Computed values

vdW-DF2 run on IrAu2Zn5 in No. 12 finished: density of states within about 0.4 eV of the Fermi level = 0.287 states/eV per atom
r2SCAN meta-GGA run on Ti3TaAl4 in P4/mmm finished: density of states within about 0.4 eV of the Fermi level = 0.712 states/eV per atom
HSE06 hybrid DFT run on Ti2Ta2Co in No. 139 finished: density of states within about 0.4 eV of the Fermi level = 0.844 states/eV per atom, largest spin moment on one atom = 1.626 μB
BLYP run on Y6RuIn2 in No. 157, substitutional Cd on the In site (Cd_In), 1 out of 6 finished: density of states within about 0.4 eV of the Fermi level = 1.284 states/eV per atom
rev-vdW-DF2 run on Nb2W2S3Se5 in No. 6 finished: density of states within about 0.4 eV of the Fermi level = 0.438 states/eV per atom
TM run on Mg5InY8Ga2 in No. 65, dopants on nearby sites finished: density of states within about 0.4 eV of the Fermi level = 0.802 states/eV per atom
SG4 run on Cs2PbPdCl6 in No. 225, neutral antisite Pb on the Pd sublattice (Pb_Pd), simulation box of 40 atoms finished: density of states within about 0.4 eV of the Fermi level = 0.279 states/eV per atom
r2SCAN meta-GGA run on Cr3PdN in No. 166 (remark: not the ground state; doubtful) finished: density of states within about 0.4 eV of the Fermi level = 1.216 states/eV per atom
BEEF-vdW run on Rh4InSe8 in No. 216 finished: density of states within about 0.4 eV of the Fermi level = 0.566 states/eV per atom
r2SCAN meta-GGA run on Ca3ZnAl3Ge2 in No. 189 finished: density of states within about 0.4 eV of the Fermi level = 0.293 states/eV per atom
HISS run on cubic antiperovskite Ba3SnN, substitutional Bi on the Sn site (Bi_Sn), 1 out of 8 finished: density of states within about 0.4 eV of the Fermi level = 0.966 states/eV per atom
r2SCAN+D4 run on La4GaSb in No. 15, neutral antisite La on the Sb sublattice (La_Sb), simulation box of 24 atoms finished: density of states within about 0.4 eV of the Fermi level = 1.040 states/eV per atom
DFT (PBEsol) run on V4Cr3Ga in No. 123 finished: density of states within about 0.4 eV of the Fermi level = 0.883 states/eV per atom
DFT-LDA run on Ag3GaAl2 in No. 59 finished: density of states within about 0.4 eV of the Fermi level = 0.244 states/eV per atom
r2SCAN meta-GGA run on TiPd7Cu4 in No. 164, substitutional In on the Pd site (In_Pd) (next to 4 Cu, 7 Pd and 3 Ti), 14.3% In doping finished: density of states within about 0.4 eV of the Fermi level = 0.496 states/eV per atom
DFT (PBEsol) run on YPd3AuB in No. 162, neutral B monovacancy (V_B), simulation box of 36 atoms finished: density of states within about 0.4 eV of the Fermi level = 0.351 states/eV per atom
vdW-DF2 run on V2AlC MAX phase in P63/mmc, Sb substituting for Al, 1 in 8 finished: density of states within about 0.4 eV of the Fermi level = 0.606 states/eV per atom
r2SCAN meta-GGA run on Ti6NbBi in No. 38 finished: density of states within about 0.4 eV of the Fermi level = 1.128 states/eV per atom, shear modulus (Hill average) = 38.57 GPa, Young's modulus (Hill average) = 104.0 GPa, Poisson's ratio (Hill average) = 0.349, longitudinal speed of sound in a polycrystal = 4.955 km/s, transverse speed of sound in a polycrystal = 2.388 km/s
MS0 run on Ti3CrN4 in Cmmm finished: density of states within about 0.4 eV of the Fermi level = 0.407 states/eV per atom, spin polarisation near the Fermi level = -8.97 %, largest spin moment on one atom = 2.421 μB
HSEsol run on 1T-palladium ditelluride finished: density of states within about 0.4 eV of the Fermi level = 0.346 states/eV per atom
r2SCAN meta-GGA run on IrRh in R-3m finished: density of states within about 0.4 eV of the Fermi level = 1.109 states/eV per atom
WC run on Cr3B2 in No. 127, neutral H in an interstitial position (H_i), simulation box of 30 atoms finished: density of states within about 0.4 eV of the Fermi level = 0.772 states/eV per atom
BEEF-vdW run on Sr2Pt4NiGe3 in No. 115, neutral Ge monovacancy (V_Ge) (4-fold site), simulation box of 30 atoms finished: density of states within about 0.4 eV of the Fermi level = 0.670 states/eV per atom
r2SCAN+SOC run on Ti5Ru2C3 in R-3m, neutral B interstitial, 40-atom cell finished: density of states within about 0.4 eV of the Fermi level = 0.505 states/eV per atom
DFT (PBEsol) run on Mn7CdO12 in Im-3, neutral Cd-on-Mn antisite (6-fold site), 40-atom cell finished: density of states within about 0.4 eV of the Fermi level = 0.291 states/eV per atom, spin polarisation near the Fermi level = 0.65 %, net spin moment of the cell = 48.86 μB, largest spin moment on one atom = 3.300 μB
HSEsol run on ordered ZrIn0.5Al0.5 in No. 139, substitutional Fe on the Al site (Fe_Al), 1 out of 8 finished: density of states within about 0.4 eV of the Fermi level = 0.547 states/eV per atom, spin polarisation near the Fermi level = -0.39 %, largest spin moment on one atom = 3.185 μB
mBEEF run on BaMgZn2Ga2 in No. 164 finished: density of states within about 0.4 eV of the Fermi level = 0.444 states/eV per atom
HSE06 hybrid DFT run on NbRhNi2 in No. 59, substitutional Ru on the Rh site (Ru_Rh), 1 out of 8 finished: density of states within about 0.4 eV of the Fermi level = 0.338 states/eV per atom
v2-sregTM run on A15 Ti3Ir in Pm-3n finished: density of states within about 0.4 eV of the Fermi level = 1.311 states/eV per atom
OFR2 run on BaAu3Ga2 in P6/mmm, neutral Au vacancy, 36-atom cell finished: density of states within about 0.4 eV of the Fermi level = 0.452 states/eV per atom
r2SCAN meta-GGA run on IrInO4 in No. 14 finished: density of states within about 0.4 eV of the Fermi level = 0.497 states/eV per atom
BEEF-vdW run on nickel trialuminide in No. 47, substitutional Co on the Ni site (Co_Ni), 1 out of 8 finished: density of states within about 0.4 eV of the Fermi level = 0.428 states/eV per atom